DFT results

Compound, Case, Method, Remark, Result
amorphous oxide with a metal composition of In:Ga:Zn = 5:1:3, "In atom (bonded to 5 O; to 6 O without the defect; 2.62 Å from the defect) at interstitial H (charge -1; as a hydroxyl; nearest metals Zn at 2.4 Å, In at 2.5 Å, In at 2.6 Å, In at 2.9 Å and In at 3.1 Å)", LAK on r2SCAN geometries, "such values missed their lab check, which had only other elements; a learned potential made the glass; it may ionize in a larger cell; metals trap two of the electrons, and in HSE06 such forms are almost never as stable as charge +1; includes a lasting rearrangement of the glass", quadrupole coupling C_Q of ¹¹⁵In 136 MHz
a-InGaZnO4, "In atom (bonded to 5 O at 2.01 to 2.18 Å), no defects, quench #1", r2SCAN with semicore states, "such values missed their lab check, which had only other elements; a learned potential made the glass", quadrupole coupling C_Q of ¹¹⁵In -195 MHz
amorphous oxide with a metal composition of In:Ga:Zn = 3:1:1, "In atom (bonded to 6 O; 3.82 Å from the defect) at interstitial H (charge +1; as a hydroxyl; nearest metals Ga at 2.4 Å, Zn at 2.7 Å, Zn at 2.8 Å, Zn at 2.9 Å and Ga at 3.0 Å)", HSE06 on r2SCAN geometries, "such values missed their lab check, which had only other elements; a learned potential made the glass", quadrupole coupling C_Q of ¹¹⁵In 209 MHz
amorphous oxide with a metal composition of In:Ga:Zn = 2:1:1, "In atom (bonded to 5 O at 2.04 to 2.42 Å), no defects, quench #6", r2SCAN meta-GGA, "such values missed their lab check, which had only other elements; a learned potential made the glass", quadrupole coupling C_Q of ¹¹⁵In 243 MHz; field-gradient asymmetry η 0.60
amorphous ternary oxide containing indium and gallium in a mole ratio of 1 to 1, "In atom (neighbours O at 2.06, 2.07, 2.10, 2.10 and 2.42 Å; nearest metal Ga at 3.02 Å; 3.28 Å from the defect) at interstitial H (charge +1; as a hydroxyl; nearest metals In at 2.7 Å, In at 2.7 Å, In at 2.7 Å, Ga at 3.0 Å and In at 3.3 Å)", HSE06 on r2SCAN geometries, "such values missed their lab check, which had only other elements; a learned potential made the glass", quadrupole coupling C_Q of ¹¹⁵In -210 MHz; field-gradient asymmetry η 0.49
amorphous ternary oxide containing indium and zinc in a mole ratio of 1 to 1, "In atom (bonded to 5 O; 3.88 Å from the defect) at interstitial H (charge -1; as H on metal; nearest metals Zn at 1.7 Å, Zn at 1.8 Å, In at 2.2 Å, Zn at 3.3 Å and Zn at 3.3 Å)", HSE06 on r2SCAN geometries, "such values missed their lab check, which had only other elements; a learned potential made the glass; usually not the lowest form at this charge; includes a lasting rearrangement of the glass; the sign means little, as η is near 1", quadrupole coupling C_Q of ¹¹⁵In -109 MHz
amorphous In-Ga-Zn oxide (In:Ga:Zn = 4:1:1), "In atom (bonded to 5 O; to 6 O without the defect; 1.94 Å from the defect) at an O vacancy (charge 0; the missing O was bonded to 3 In and 1 Zn; nearest metals In at 1.9 Å, In at 2.0 Å, In at 2.4 Å, Zn at 2.7 Å and Ga at 3.6 Å)", HSE06 on r2SCAN geometries, "such values missed their lab check, which had only other elements; a learned potential made the glass; it may ionize in a larger cell", quadrupole coupling C_Q of ¹¹⁵In -156 MHz
amorphous oxide with a metal composition of In:Ga:Zn = 1:2:1, "In atom (with a share of the trapped electrons; neighbours O at 2.06, 2.07, 2.26 and 2.32 Å; nearest metal In at 2.92 Å; 5.35 Å from the defect) at interstitial H (charge -1; as a hydroxyl; nearest metals In at 2.5 Å, In at 2.6 Å, In at 2.6 Å, Ga at 2.9 Å and In at 3.0 Å)", LAK on r2SCAN geometries, "such values missed their lab check, which had only other elements; a learned potential made the glass; it may ionize in a larger cell; metals trap two of the electrons, and in HSE06 such forms are almost never as stable as charge +1; includes a lasting rearrangement of the glass", quadrupole coupling C_Q of ¹¹⁵In -282 MHz; field-gradient asymmetry η 0.88